## zinc-blende ZnS(110), with one H2S for each top Zn, a third of them split into SH and H, band of the S-H stretch of SH bonded to Zn (one mode per cell) at the reacting site before the step S-H* + MoO2Cl2 → S-MoO2Cl* + HCl, 1.2 nm² cell
rev-vdW-DF2 results
average length of the stretching bonds: 1.358 angstrom

## amorphous indium gallium zinc oxide with an atomic ratio of In:Ga:Zn = 1:4:1, Zn atom (bonded to 4 O at 1.87 to 2.12 Å), melt-quench model no. 4, without defects
LAK on r2SCAN geometries results
remark: such values missed their lab check; a learned potential made the glass
electric quadrupole interaction constant C_Q(⁶⁷Zn): 29.2 MHz

## ruthenium monosilicide in Pm3̄m, no. 221, vacancy-assisted lanthanum migration, Si sublattice, paired with V_Si, rich limits at the elemental references or the onset of spontaneous vacancy formation, other compounds not considered
PBEsol on r2SCAN geometries results
remark: the same calculation in r2SCAN missed its lab check; diffusion in real samples may be far faster
activation energy for diffusion including vacancy formation in the ruthenium-rich limit: 1.58 eV
activation energy for diffusion including vacancy formation in the silicon-rich limit: 2.50 eV

## hydroxylated monoclinic ZrO2(-111), with 4.5 bridging OH per nm², C atom (bonded to 4 C) of intact adsorbed tBuCOOH, coverage 0.75 per nm²
r2SCAN+rVV10 results
remark: at best metastable, as a reacted form is lower
smallest bonded C–C distance: 1.52 angstrom
longest C–C bond: 1.54 angstrom
vertical position with respect to the top non-H surface atom prior to adsorption: 2.9 angstrom

## single interstitial Re atom in a-WSi₂, initial guess: largest voids, structure relaxed, mean across sites
r2SCAN results
remark: a learned potential made the glass
q_Bader(Re) at the lowest-barrier saddle point: -0.75 e
Bader atomic volume of Re at the saddle point of the lowest-barrier jump: 18.2 Å3
m_Re at the transition state (TS) of the lowest-barrier hop: 0 μB
nearest-neighbor distance of Re at the saddle point of the lowest-barrier hop: 2.35 angstrom

## amorphous In-Ga-Zn oxide (In:Ga:Zn = 5:1:6), O atom (bonded to 3 In and 1 Zn; 3.58 Å from the defect) at interstitial H (charge -1; as a hydroxyl; nearest metals Zn at 2.4 Å, In at 2.4 Å, Zn at 2.4 Å, In at 2.5 Å and Zn at 2.9 Å)
r2SCAN results
remark: such values missed their lab check; a learned potential made the glass; the structure isn't a minimum in HSE06; it may ionize in a larger cell; metals trap two of the electrons, and in HSE06 such forms are almost never as stable as charge +1
electric quadrupole coupling constant C_Q of the O-17 nucleus: 1.85 MHz
electric field gradient asymmetry parameter: 0.55

## α-cristobalite SiO2(101) with 4.9 single silanols per nm², band of the symmetric C-H stretch of CH2 bonded to C and O (the higher in wavenumber of 2 such; one mode per cell) at the reacting site after the step O-HfCl3* + glycol → O-HfCl2(OCH2CH2OH)* + HCl (earlier: HfCl4 binds at O-H and loses Cl as HCl), 1.6 nm² cell
PBEsol results
remark: not checked against measurements; another conformer than in r2SCAN+rVV10; the product may have lower forms
surface-normal component of the infrared intensity per cell: 5.9 km/mol

## substitutional Cl at the O site in a-InGaZnO with In:Ga:Zn = 10:1:1, averaged across sites
HSE06 (relaxed in HSE06) results
remark: a learned potential made the glass; not checked against measurements; the sites that gave a value needn't be typical; some of the neutral vacancies are shallow in r2SCAN, and may ionise in a larger cell
Fermi level, counted upwards from the conduction band minimum, at which the ion takes two electrons and parts into a neutral O vacancy and a distant ion (charge +1): 0.56 eV

## reaction Co(iPr-dad)2* → Co(iPr-dad)* + iPr-dad* on Co/Si-terminated CoSi(100) precovered with 3.8 I per nm², 1.56 nm² cell, iPr-dad: 1,4-diisopropyl-1,4-diazabutadiene
harmonic transition-state theory on RPBE//rev-vdW-DF2 results
remark: the barrier may be too high, as the path starts above the reactants' lowest state; the search may have missed a lower arrangement of the layer; a lower path may have been missed; any barrier to entering the layer is left out; DFT didn't follow the whole path; may be too fast, as any rise to the separated fragments isn't counted
log₁₀ of the reaction probability per gas-surface collision at 300 °C, without blocking by the layer: -34.9

## a Si dangling bond (backed by three N) with As in place of the Si near the interface of Si3N4 on the polar faces of GaN, 5.1 Å into the amorphous Si3N4 from interface 2, the N face, (000-1), of GaN against Si3N4
HSE06 results
remark: one site in one model; this method missed its lab check
Fermi level position above the GaN VBM where the stable charge state changes between 0 and -1: 2.81 eV

## wurtzite gallium nitride in P6₃mc, no. 186, gallium-site niobium (NbGa), charge +1, spin 1/2, about C1 symmetry, nucleus: Nb with 4 N at 1.98 to 2.05 Å, part of the defect and with the most spin
DD-PBE0 on HSE06 geometries results
remark: transition-metal guests' couplings missed their lab check; much of the isotropic part may be the PAW potential's error; the PAW potential put a test molecule's isotropic part far off; the orbital term is left out, and may be large
isotropic HFCC of niobium-93: -166 MHz

## the transition state of the gas-phase oxidative addition RhH(CO)3 + Cl2 → RhHCl2(CO)3, singlet path
ωB97X-D3(BJ) results
remark: spin-contaminated
Cl–Cl distance of the bond being broken: 2.18 angstrom
Mayer bond order of the scissile Cl–Cl bond: 0.78
forming Rh–Cl bond length: 2.76 angstrom
MBO of the forming Rh–Cl bond: 0.32

## ordered Hf₀.₅Zr₀.₅O₂ in Pc, no. 7, hafnium-site rhodium (RhHf), polar orthorhombic phase, Hf and Zr in alternate (001) planes, charge +1, spin 1, about C1 symmetry, nucleus: O with 1 Rh at 1.80 Å, 1 Hf at 2.48 Å and 1 Zr at 2.51 Å, 1.8 Å from the atom with the most spin
PBEsol on HSE06 geometries results
¹⁷O isotropic hyperfine coupling constant: -10.9 MHz
anisotropic ¹⁷O hyperfine coupling constant b (A∥ = a + 2b): 21.3 MHz
nuclear quadrupole coupling constant of ¹⁷O: 1.88 MHz
atomic spin population (Voronoi partitioning): 0.555 electrons

## amorphous Ga-Zn oxide (Ga:Zn = 1:2), Zn atom (with a share of the trapped electrons; neighbours O at 1.95, 1.95 and 2.02 Å; nearest metal Ga at 2.51 Å; 1.42 Å from the defect) at an O vacancy (charge 0; the missing O was bonded to 1 Ga and 3 Zn; nearest metals Zn at 1.4 Å, Ga at 1.7 Å, Zn at 1.9 Å, Zn at 2.4 Å and Zn at 3.4 Å)
r2SCAN results
remark: not checked against measurements; a learned potential made the glass; with the core hole its sign may differ
Zn 1s BE shift (initial state only) vs. mean Zn BE of the defect-free film: 0.36 eV
Zn 1s BE shift (initial state only, same atom, defective minus pristine): 0.93 eV

## scandium trialuminide in Pm3̄m, no. 221, aluminum vacancy at a coherent twin boundary with (111) as the twin plane, mirror twin, relative to the corresponding bulk site
RPBE on rescaled r2SCAN geometries (VASP) results
remark: not checked against measurements
E_seg (0.0 Å from the fault midplane, coordinated by 8 Al + 4 Sc): -0.123 eV
E_seg (2.3 Å from the fault midplane, coordinated by 8 Al + 4 Sc): 0.037 eV

## aqueous cleavage of the Ga-O bond of Ga(OH)2(H2O)-OSn(OH)3 (a cluster model of an oxide of In, Ga, Zn or Sn, such as IGZO or ITO) by HF2⁻, 3 added explicit waters, c(etchant) = 1 mol/L, via initial addition of the new group to the metal
PBE0-D3(BJ)/SMD//B3LYP-D4 results
remark: this method missed its lab check; includes the metal's uptake of water; the metal may hold too few waters; forms with a further bridge, which can be much lower, were left out
G_rel of the 1st intermediate (intact bond, new metal-bound group other than H2O, T = 25 °C, referenced to separated reactants): -63.2 kJ mol⁻¹
ΔG(separated reactants → TS2) for Ga–F bond formation with transfer of H at 25 °C: -67.8 kJ mol⁻¹
free energy of intermediate 2, with the bond unbroken and a new non-aqua ligand on the metal centre, relative to the isolated reactants at 25 °C: -86.7 kJ mol⁻¹
Gibbs free energy of TS3 (Ga-O bond cleavage) relative to the separated reactants at 25 °C: -59.2 kJ mol⁻¹

## reaction SiH3Cl* → SiH3* + Cl* on Si-terminated CoSi2(111) precovered with 2.7 Me-amd per nm², 1.49 nm² cell, Me-amd: N,N'-dimethylacetamidinate
optB88-vdW//rev-vdW-DF2 results
remark: the same calculation in rev-vdW-DF2 missed its lab check on clean surfaces' barriers; the layer has a lower arrangement that the search missed; the saddle is mainly another motion than the bond's breaking
reaction barrier measured from the adsorbed reactant: 0.77 eV

## N adsorbed on clean Al(100), coverage 6.3 nm⁻², removal of one surface atom as Al(g), 1.27 nm² slab cell
RPBE//r2SCAN+rVV10 results
remark: not checked against measurements; a rebuilt layer, which a real surface needn't reach; an upper bound
minimum removal energy over the sites sampled, any ligands coming from the surface: 3.52 eV

## ordered Mg₀.₅Zn₀.₅Se in P4̄m2, no. 115, magnesium-site tin (SnMg), atomically ordered alloy
r2SCAN+rVV10 with HSE06 band edges results
remark: a further charge may be stable
highest thermodynamically stable charge state: 2 e
minimum stable charge state: 0.00 e

## (110)Si/SiO₂ structure, O atom (bonded to 2 Si at 1.61 to 1.62 Å with an angle of 126°; 2.0 Å from the defect's centre; 5.3 Å into the amorphous SiO2 from the interface) at a Si dangling bond (backed by three O) with added F (charge 0; 4.6 Å into the amorphous SiO2 from the interface) in a stack
PBEsol ΔSCF on HSE06 geometries results
remark: atoms' shifts narrowly missed their lab check; one small model of the interface
O 1s CLS vs. mean BE inside defect-free a-SiO₂: 0.10 eV
initial-state component of the O 1s binding-energy shift, referenced to the average peak position inside the pristine a-SiO₂: 0.05 eV
screening contribution to the O 1s binding-energy shift with respect to the average inside the a-SiO₂ without the defect: 0.05 eV

## titanium nitride in Fm3̄m, no. 225, In solute, element-rich limits at μ_i = μ_i(pure element) or where a vacancy formation energy reaches zero, other compounds neglected
optB86b-vdW on r2SCAN geometries results
remark: the same calculation in r2SCAN missed its lab check; this route is in doubt
activation energy for N-vacancy-mediated diffusion at equilibrium under Ti-rich conditions, referenced to the most stable site: 5.93 eV
N-rich equilibrium activation enthalpy of diffusion via V_N, with its most stable site as the zero of energy: 13.47 eV

## amorphous gallium zinc oxide with an atomic Ga:Zn ratio of 1:5, O atom (neighbours Zn at 1.92 Å (which has 4 O), Zn at 1.94 Å (4 O), Zn at 1.99 Å (4 O), Zn at 2.03 Å (4 O)), quenched sample no. 6, free of defects, convolved with a 1 eV broadening function, energies calibrated on the observed peak of ZnO
LAK with a full core hole on r2SCAN geometries results
remark: not checked against measurements; a learned potential made the glass
O K-edge σ_abs at peak 1 of 3: 0.96 Mb
O K-edge XANES peak height (absolute cross section, 2nd of 3 peaks): 1.07 Mb
absolute height of the 3rd of 3 oxygen K-edge absorption peaks: 0.43 Mb

## NO(a) → N(a) + O(a) dissociation step on the Al-terminated Ni₂Al₃(101̄1) facet
harmonic transition-state theory on optB88-vdW//rev-vdW-DF2 results
remark: the same calculation in rev-vdW-DF2 missed its lab check on barriers
log10 of the forward rate coefficient in s⁻¹ at 200 °C: 13.0
log10 of the forward rate coefficient in s⁻¹ at 300 °C: 13.1
log10 of the forward rate coefficient in s⁻¹ at 400 °C: 13.1
log10(k_rev/s⁻¹) at 300 °C, per site at unit coverages: -18.1

## P diffusion in Ir toward the stepped (211) surface, 1.4 P atoms/nm², from the most stable subsurface site within 2.15 Å of the surface to the most stable surface site
RPBE + harmonic transition-state theory on rescaled rev-vdW-DF2 geometries and vibrations results
remark: not checked against measurements; a host atom moved far off its site; metastable, as a structure with a displaced host atom lies lower; the saddle leads to a state with a displaced host atom
log₁₀(k/s⁻¹) at 200 °C: 11.5
log₁₀(k/s⁻¹) at 300 °C: 11.7
log₁₀(k/s⁻¹) at 400 °C: 11.9

## amorphous HfO2 on amorphous InGaZn4O7, added N atom (bonded to 1 Ga at 1.87 Å, 2 Zn at 1.97 to 2.04 Å and 1 Hf at 2.08 Å; 0.9 Å into the amorphous InGaZn4O7 from the interface) at an O vacancy with added N (charge -1; 0.9 Å into the amorphous InGaZn4O7 from the interface) in a stack
HSE06 results
remark: one small model of the interface
N IAO charge (ground state): -1.27 e

## Zr diffusion along the coincidence interface of Cu(111) with C-terminated 3C-SiC(-1-1-1), lattices matched 13:9 by surface cells, in-plane rotation 13.9°, SiC lattice strained to fit by -1.4% and -1.4%
RPBE results
remark: the same calculation in r2SCAN missed its lab check; an idealized interface
diffusion barrier of the Zr_CuV_Cu pair along [1̄01]: 1.43 eV
diffusion barrier of the Zr_CuV_Cu pair along [12̄1]: 1.43 eV

## polar orthorhombic (Pca21) HfO2 with S on 3.12% of the anion sites, stress-free, Hf32O62S2 cell, uniform polarization reversal with the polar and spacer layers swapping roles
r2SCAN results
remark: the same calculation in r2SCAN+rVV10 missed its lab check; real films switch at far lower fields
intrinsic coercive field for forward switching, from the steepest slope of the energy path: 18.9 MV/cm
intrinsic E_c from the steepest slope of the path (backward): 17.8 MV/cm

## TaO(C₂H₃O₂)(OH)₄²⁻ ion in water solution, distorted octahedral, singlet, ligand bound by 1 carboxyl O; ligand, in any protonation state: acetate
B3LYP-D4/C-PCM with no outer waters results
O–H bond length for the most positively charged H: 0.967 angstrom
ZPVE: 272.2 kJ mol⁻¹
number of atoms directly bonded to the tantalum atom: 6

## gas-phase dissociative ionization e⁻ + SbCl2(OtBu) → SbCl2⁺ + OtBu + 2 e⁻
CCSD(T)//ωB97X-D3(BJ) results
remark: not checked against measurements
thermochemical onset at 0 K: 11.54 eV

## an N dangling bond (backed by two Si) near the interface of SiO2 on Si3N4 (model 2), 2.9 Å into the amorphous Si3N4 from interface 2
TASK results
remark: one site in one model; the glass itself may hold the carrier; the same calculation in HSE06 missed its lab check
(0/-1) charge transition level above the a-Si₃N₄ VBM: 0.46 eV

## HfO₂(1̄11) (monoclinic, hydroxylated, 2.3 terminal OH nm⁻² + 2.3 bridging OH nm⁻²), O atom (in C5CrO5; bonded to C, and to Hf of the surface; one of 2 alike) of the adsorbed product of the step Cr(CO)6 → Cr(CO)5* + CO, adsorbed at a surface density of 0.76 × 10¹⁴ per cm²
PBEsol ΔSCF on r2SCAN+rVV10 geometries results
remark: its lab check passed, but had no case like this; the product may have lower forms; less sure, as electrons probably drifted into a level that the hole pulls down
O 1s core-level binding energy (CLBE, from the surface's pre-adsorption vacuum level, aligned to one measured peak): 538.50 eV
O 1s core-level shift with respect to the substrate line: 3.15 eV

## gas-phase CH₄ activation by IrCl(CO)₂ through oxidative addition to yield IrH(CH₃)Cl(CO)₂
ωB97X-D3(BJ) results
Ir Hirshfeld charge (first reactant): 0.11 e
C–H bond length (reacting bond, second reactant): 1.10 angstrom
MBO of the reacting C–H bond in reactant 2: 1.00
Hirshfeld partial charge on the C atom of the second reactant: -0.17 e